Calculations on ethanol adsorbed on amorphous Ta2O5 with 4.7 OH per nm² (1.27 nm² cell) with r2SCAN+rVV10 (remark: one patch of a glass that a learned potential made; the slab has a lower form) yield a nearest-neighbour distance from the molecule's O to surface Ta of 2.30 angstrom, a nearest-neighbour distance from the molecule's H to surface O of 2.20 angstrom and a net QTAIM (Bader) charge of the adsorbed species of 0.06 e.